Computed values

1. H-terminated Ge(111) (one H per surface Ge atom), etch step (*Ge)GeHF2 → *GeF + GeHF(g) (GeHF leaving), 1.25 nm² cell: rev-vdW-DF2//r2SCAN+rVV10 (remark: r2SCAN+rVV10 missed its lab check on desorption) energy of reaction to form the isolated products 1.71 eV
2. Ta$_2$O$_5$ in the amorphous state, reaction Ta-O + CH3OH → Ta-OCH3 + H-O of one molecule with one Ta-O bond, at one 1.84 Å bond picked as typical, with the attacked Ta bonded to 6 O, and the leaving O to 2 Ta at an angle of 145° to the bond: PBE0-D3(BJ) on r2SCAN+rVV10 geometries (remark: a learned potential made the glass) calculated E$_{LUMO}$ − E$_{HOMO}$ at Γ for the starting cell without the molecule 5.52 eV, calculated E$_g$(Γ) of the cell in the reactant complex 5.37 eV